DFT results

PBEsol (partly with r2SCAN force constants) + T-matrix predicts that a carbon interstitial in Si (q = +1, 1 unpaired spin) (remark: not checked against measurements; leaves out scattering by the defect's spin or reorientation; from a small supercell, whose images affect the defect strongly) has a resonant phonon-scattering frequency of 2.2 THz.
B3LYP-D4/C-PCM with no outer waters gives aqueous [In(C2H3O3)(H2O)4]²⁺ (octahedral, singlet, ligand bound by 1 alcohol OH and 1 carboxyl O, protonated at coordinated alcohol O; ligand, in any protonation state: glycolate) a O-H bond length of the most positive H of 0.975 Å, a zero-point energy of 407.4 kJ/mol and a coordination number of In of 6.
scalar-relativistic ωB97M-V gives a free pair of neutral molybdenum and tin atoms (lowest state found, E(AB) − E(A) − E(B)) (remark: not checked against measurements) an interaction energy (2.4 Å apart) of -0.918 eV.
HSE predicts that platinum on a lattice site in C [Fd-3m, no. 227] (charge state -1, 3 unpaired electrons) (remark: its small supercell probably lowers the symmetry; from a small supercell, whose images affect the defect strongly) has a distance from Pt to C (the 4 nearest C) of 1.87 Å and a stretching force constant between Pt and C (the 4 nearest C) of 28.9 eV/Å².
DFT-LDA gives rutile TiO2 with 1 Zn_Ti and 2 H_i per 8-f.u. cell (lowest-energy configuration found, relaxed at zero stress, space group Cm, ideal rutile axes a ≤ b, single domain, clamped, 0 K) (remark: the same calculation in r2SCAN+rVV10 missed its lab check; undoped rutile TiO2 comes out much too soft) a mean static permittivity of 59.2, a static permittivity along a of 47.1, a static permittivity along b of 47.7 and a static permittivity along c of 82.9.
harmonic transition-state theory on optB88-vdW//rev-vdW-DF2 predicts that the Al(CH3)2Cl* + TaCl5* → Al(CH3)2Cl2* + TaCl4* step on the (110) surface of Al3Ta with Al termination (remark: the same calculation in rev-vdW-DF2 missed its lab check on barriers; the program warned about an electronic state; further bonds break past the saddle) has a log10 of the backward rate constant in s⁻¹ (300 °C, per site at unit coverages) of 0.1.
DFT-LDA predicts that Nd-substituted GaN in the zinc blende structure, with a Nd cation site fraction of 16.7% (stress-free, Ga40Nd8N48 SQS supercell, one configuration) (remark: not checked against measurements) has an energy relative to the wurtzite phase of 39.6 meV per formula unit.
rev-vdW-DF2 gives surface decomposition of CH3NHCH* to CH3NHC* + H* on the Si termination of CoSi2(111) a C-H distance in the transition state (breaking bond) of 1.44 Å, a magnitude of the transition state's imaginary frequency (rigid slab) of 641 cm-1, a net Bader charge on the adsorbate in the transition state of -0.59 e and a zero-point correction to the forward barrier of -0.16 eV.
B2GP-PLYP-D3(BJ)//ωB97X-D3(BJ) gives gaseous NbF⁺ (quartet, cation of: niobium monofluoride) (remark: the doublet is spin-contaminated, so the true gap may differ much; an electronic state is unsure) an electronic energy of the doublet relative to the quartet of 0.52 eV.
B2GP-PLYP-D3(BJ)//ωB97X-D3(BJ) gives SiCl2Br⁺ formation from gas-phase SiFCl2Br (e⁻ + SiFCl2Br → SiCl2Br⁺ + F + 2e⁻) (remark: not checked against measurements) a thermochemical threshold energy at 0 K of 14.19 eV.
rev-vdW-DF2 predicts that Sn in place of one Nb atom 4.1 Å below the Si-terminated NbSi2(10-12) surface has a height of Sn above the clean surface's top atoms of -4.07 Å, a displacement of Sn from the lattice site of 0.08 Å, a distance from Sn to the nearest Si of 2.75 Å, a distance from Sn to the nearest Nb of 3.01 Å, a Bader charge of Sn of 0.25 e and a largest displacement of a host atom of 0.32 Å.
PBE0-D3(BJ)//ωB97X-D3(BJ) predicts that the loss of Br⁻ from ZrCl2Br2 on gas-phase electron attachment to leave neutral ZrCl2Br (remark: not checked against measurements) has a thermochemical threshold energy at 0 K of 0.94 eV.
RPBE gives the Σ57 [-111] symmetric tilt grain boundary on the (871) plane of body-centred cubic W (remark: the same calculation in r2SCAN missed its lab check) a grain boundary energy of 1.844 J/m².
r²SCAN predicts that a Zn atom (bonded to 5 O; 1.97 Å from the defect) at an O vacancy holding one H (charge +1; as H on metal; the missing O was bonded to 1 In and 3 Zn; nearest metals In at 1.9 Å, Zn at 2.0 Å, Zn at 2.0 Å, Zn at 2.3 Å and Zn at 3.4 Å) in amorphous ternary oxide containing indium and zinc in a mole ratio of 1 to 3 (remark: not checked against measurements; a learned potential made the glass; includes a lasting rearrangement of the glass; without the cell's charged background, about 0.2 eV higher per unit of positive charge; with the core hole its sign may differ) has an initial-state Zn 1s binding-energy shift (relative to its element's mean in the defect-free film) of 0.36 eV and an initial-state Zn 1s binding-energy shift (relative to the same atom without the defect) of 0.35 eV.
r2SCAN+rVV10 gives SiCl2 adsorbed on Ru(0001), with a quarter layer of O in hcp hollows (2×2) (coverage 0.99 per nm², intact) (remark: a bond of the surface opens) a deformation energy of the surface of 1.88 eV, a deformation energy of the adsorbate of 0.12 eV, an interaction energy of the deformed adsorbate and surface of -5.70 eV, a nonlocal dispersion term of the adsorption energy of -0.43 eV, a zero-point energy change on adsorption of 0.07 eV and a highest harmonic wavenumber of the adsorbate of 809 cm-1.
HSE06 + one-dimensional multiphonon theory predicts that interstitial Ag in monoclinic HfO2 [P21/c] (net spin 1 μB at charge 0 and 0 μB at charge -1) (remark: one charge is never the lowest (negative U); one vibration describes it poorly; near or past the s-wave limit, so it only shows fast capture; such values missed their lab check badly, and real capture can be far faster) has a direct multiphonon capture cross-section at 300 K (electron capture at charge 0) of 4.6e-13 cm², a direct multiphonon capture cross-section at 150 K (electron capture at charge 0) of 6.8e-13 cm², a direct multiphonon capture cross-section at 450 K (electron capture at charge 0) of 3.6e-13 cm², a direct multiphonon capture coefficient at 300 K (electron capture at charge 0) of 4.3e-06 cm³/s and an activation energy of the capture cross-section near 300 K (electron capture at charge 0) of -0.02 eV.